DFT results

At the DFT (r2SCAN) level, BaSrCuGeSi<sub>2</sub> in Fmmm shows a resistivity temperature coefficient α at 300 K of 0.37 % per K, a 77 K resistivity of 9.5 micro-ohm cm, a ρ<sub>wire</sub> (8 nm, 300 K, best of three axes) of 110 micro-ohm cm, a current-weighted average electron MFP ⟨ℓ⟩ at 300 K of 12 nm, a Drude lifetime τ<sub>D</sub> at T = 300 K of 28 fs and a carrier thermal conductivity at 300 K according to the Wiedemann–Franz law of 11 W/m·K.
According to r2SCAN+rVV10, ordered PtSe<sub>1.5</sub>S<sub>0.5</sub> in P-3m1 (at T = 600 K) has a κ<sub>L</sub> ∥ a (within one 100 nm grain) of 14 W/m·K, a b-axis κ<sub>ph</sub> within one 100 nm crystallite of 14 W/m·K and a lattice thermal conductivity along the c axis within a single 100 nm grain of 0.78 W/m·K.
According to r2SCAN+rVV10, Ga<sub>2</sub>Te<sub>5</sub> in C2/m (at T = 300 K) has a lattice thermal conductivity κ<sub>L</sub> of 2.7 W/m·K, a lattice thermal conductivity κ<sub>l</sub> in the absence of isotopic disorder of 2.7 W/m·K, a phonon thermal conductivity for a grain size of 100 nm of 1.9 W/m·K, a lattice heat diffusivity of 2.2 mm²/s, an isochoric heat capacity Cv of 1.25 MJ/(m³ K) and a heat-capacity-weighted anharmonic linewidth-to-frequency ratio in percent of 2.0.
At the DFT (r2SCAN) level, HgBeS<sub>2</sub> in Pmn2<sub>1</sub> shows an average LO phonon energy of 30 meV.